DFT results

* CuS2 (space group R-3m, no. 166): DFT (r2SCAN) quadrupole coupling size (S) 30.1 MHz, highest NQR line (S) 15.0 MHz